C<sub>4</sub>MoNbSi<sub>2</sub> (P3m1, #156), ordered P3m1 structure with 30% unlike-atom pairs by PET-OMat-S (machine-learned potential) → elastic Debye temperature 530.5 K